Computed values

GaN, oxygen-hydrogen pair ($\mathrm{O_{N}}$–$\mathrm{H_{i}}$), net charge 0 e | r²SCAN (remark: such values missed their lab check) | initial-state N 1s binding-energy shift from the perfect crystal (mean over 2 atoms 2.7 Å from the defect's centre, the lower in value of 2 sorts there): -0.26 eV | initial-state N 1s binding-energy shift from the perfect crystal (mean over 2 atoms 2.7 Å from the defect's centre, the higher in value of 2 sorts there): -0.15 eV | initial-state N 1s binding-energy shift from the perfect crystal (one atom 3.3 Å from the defect's centre): 0.17 eV | initial-state N 1s binding-energy shift from the perfect crystal (one atom 3.6 Å from the defect's centre): -0.05 eV | initial-state N 1s binding-energy shift from the perfect crystal (one atom 4.1 Å from the defect's centre): 0.07 eV
sinoite (Si$_{2}$N$_{2}$O), vacancy on the nitrogen sublattice ($\mathrm{V_{N}}$), net charge -1 e | r²SCAN (remark: such values missed their lab check) | initial-state N 1s binding-energy shift from the perfect crystal (one atom 2.9 Å from the defect's centre): -0.86 eV | initial-state N 1s binding-energy shift from the perfect crystal (one atom 3.0 Å from the defect's centre): -0.92 eV | initial-state O 1s binding-energy shift from the perfect crystal (one atom 3.1 Å from the defect's centre): -0.86 eV | initial-state O 1s binding-energy shift from the perfect crystal (one atom 3.5 Å from the defect's centre): -0.56 eV
BN in F-43m, vacancy of N, charge +3 | r²SCAN (remark: such values missed their lab check) | initial-state N 1s binding-energy shift from the perfect crystal (mean over 12 atoms 2.5 Å from the defect's centre): 2.23 eV
AlN, nitrogen-nitrogen pair ($\mathrm{N_{i}}$–$\mathrm{N_{i}}$), net charge +2 e | r²SCAN (remark: such values missed their lab check) | initial-state N 1s binding-energy shift from the perfect crystal (one atom 0.6 Å from the defect's centre, the lower in value of 2 sorts there): 5.92 eV | initial-state N 1s binding-energy shift from the perfect crystal (one atom 0.6 Å from the defect's centre, the higher in value of 2 sorts there): 6.06 eV | initial-state N 1s binding-energy shift from the perfect crystal (one atom 1.7 Å from the defect's centre): 3.00 eV | initial-state N 1s binding-energy shift from the perfect crystal (one atom 1.8 Å from the defect's centre): 3.30 eV | initial-state N 1s binding-energy shift from the perfect crystal (mean over 2 atoms 2.8 Å from the defect's centre): 1.01 eV | initial-state N 1s binding-energy shift from the perfect crystal (mean over 2 atoms 3.0 Å from the defect's centre): 0.91 eV
beta-Si$_{3}$N$_{4}$, germanium-vacancy pair ($\mathrm{Ge_{Si}}$–$\mathrm{V_{N}}$), +1 charge state, on the nitrogen site with 3 silicon neighbors between 1.73 and 1.74 Å | r²SCAN (remark: such values missed their lab check) | initial-state N 1s binding-energy shift from the perfect crystal (mean over 2 atoms 2.3 Å from the defect's centre, the lower in value of 2 sorts there): 0.27 eV | initial-state N 1s binding-energy shift from the perfect crystal (one atom 2.3 Å from the defect's centre, the higher in value of 2 sorts there): 0.45 eV | initial-state N 1s binding-energy shift from the perfect crystal (mean over 2 atoms 2.9 Å from the defect's centre): 0.56 eV | initial-state N 1s binding-energy shift from the perfect crystal (one atom 3.0 Å from the defect's centre, the lower in value of 2 sorts there): 0.52 eV | initial-state N 1s binding-energy shift from the perfect crystal (one atom 3.0 Å from the defect's centre, the higher in value of 2 sorts there): 0.77 eV | initial-state N 1s binding-energy shift from the perfect crystal (one atom 3.3 Å from the defect's centre): 0.91 eV